First-principles data

Calculations on ordered Ge₂.₅Si₀.₅N₄ (#166) with DFT (PBEsol) yield a transverse elastic wave velocity in the polycrystal of 5.387 km s⁻¹ and a Debye temperature (elastic) of 831.8 K.

Calculations on Ni₂MnIn (#221) with SevenNet-0 (machine-learned potential) yield a transverse elastic wave velocity in the polycrystal of 1.567 km s⁻¹ and a Debye temperature (elastic) of 219.5 K.

With r2SCAN meta-GGA, we obtain for Al₃As₂Sb (#156) a transverse elastic wave velocity in the polycrystal of 3.192 km s⁻¹ and a Debye temperature (elastic) of 361.0 K.

Calculations on MgCd₂ZnTe₄ (#8) with DFT (PBE) yield a transverse elastic wave velocity in the polycrystal of 1.663 km s⁻¹ and a Debye temperature (elastic) of 172.0 K.

With SevenNet-0 (machine-learned potential), we obtain for In₃ScO₆ (#148) (R3̄ configuration, 50% heteroatomic pairs) a transverse elastic wave velocity in the polycrystal of 3.011 km s⁻¹ and a Debye temperature (elastic) of 428.3 K.

With DFT (PBEsol), we obtain for SnGeTiSiO₈ (#44) a transverse elastic wave velocity in the polycrystal of 4.694 km s⁻¹ and a Debye temperature (elastic) of 724.3 K.

Calculations on zinc-blende Sn₀.₅Ge₀.₅ with r2SCAN meta-GGA yield a transverse elastic wave velocity in the polycrystal of 2.555 km s⁻¹ and a Debye temperature (elastic) of 275.0 K.

With DFT (PBE), we obtain for Ga5AlAs6 (R3) a transverse elastic wave velocity in the polycrystal of 2.875 km s⁻¹ and a Debye temperature (elastic) of 330.4 K.

With DFT (PBEsol), we obtain for InAl2P2Sb (P3m1) a transverse elastic wave velocity in the polycrystal of 2.933 km s⁻¹ and a Debye temperature (elastic) of 333.6 K.

Calculations on normal spinel Mg₂SnO₄ (#227) with DFT (PBE) yield a transverse elastic wave velocity in the polycrystal of 3.769 km s⁻¹ and a Debye temperature (elastic) of 552.5 K. In experiments on it, the transverse speed of sound is 3.91 km/s (spinel, polycrystal).

Calculations on In₂Al₂As₃P (#6) with DFT (PBEsol) yield a transverse elastic wave velocity in the polycrystal of 2.731 km s⁻¹ and a Debye temperature (elastic) of 311.6 K.

Calculations on GaBP₂ (#160) with DFT (PBE) yield a transverse elastic wave velocity in the polycrystal of 4.604 km s⁻¹ and a Debye temperature (elastic) of 599.2 K.

With DFT (PBE), we obtain for ordered Cd₀.₂₅Zn₀.₇₅O (#38) a transverse elastic wave velocity in the polycrystal of 2.291 km s⁻¹ and a Debye temperature (elastic) of 318.6 K.

With DFT (PBE), we obtain for Al₂AsBi (#156) (at the lattice parameters of Al₂AsSb) (remark: doubtful: the k-mesh, or the interpolation on it, may be too coarse) a transverse elastic wave velocity in the polycrystal of 2.125 km s⁻¹ and a Debye temperature (elastic) of 236.9 K.

With DFT-LDA, we obtain for CdAl (R-3m) a transverse elastic wave velocity in the polycrystal of 1.604 km s⁻¹ and a Debye temperature (elastic) of 204.0 K.

Calculations on InAl₅P₆ (#157) with DFT (PBE) yield a transverse elastic wave velocity in the polycrystal of 3.925 km s⁻¹ and a Debye temperature (elastic) of 466.5 K.

Calculations on TaNbV₂O₁₀ (#6) with DFT (PBEsol) yield a transverse elastic wave velocity in the polycrystal of 3.097 km s⁻¹ and a Debye temperature (elastic) of 441.9 K.

Calculations on ordered AlAs₀.₂₅Sb₀.₇₅ (#160) with DFT-LDA yield a transverse elastic wave velocity in the polycrystal of 2.834 km s⁻¹ and a Debye temperature (elastic) of 313.3 K.

With DFT (PBEsol), we obtain for In₂AlP₂As (#156) a transverse elastic wave velocity in the polycrystal of 2.735 km s⁻¹ and a Debye temperature (elastic) of 312.6 K.

With DFT (PBEsol), we obtain for orthorhombic InS (initial space group P21/c) a transverse elastic wave velocity in the polycrystal of 1.975 km s⁻¹ and a Debye temperature (elastic) of 229.3 K.

With MACE-MPA-0 (machine-learned potential), we obtain for CdZnSn2Sb4 (Aem2) a transverse elastic wave velocity in the polycrystal of 1.437 km s⁻¹ and a Debye temperature (elastic) of 148.6 K.

With PBE+D3(BJ), we obtain for ordered AlP₀.₇₅As₀.₂₅ (#160) a transverse elastic wave velocity in the polycrystal of 4.130 km s⁻¹ and a Debye temperature (elastic) of 496.4 K.

With PBE+D3, we obtain for Ga₂AlAs₂P (#119) a transverse elastic wave velocity in the polycrystal of 3.208 km s⁻¹ and a Debye temperature (elastic) of 375.7 K.

Calculations on Co3Ge2 (P-6m2) with DFT (PBEsol) yield a transverse elastic wave velocity in the polycrystal of 2.939 km s⁻¹ and a Debye temperature (elastic) of 423.1 K.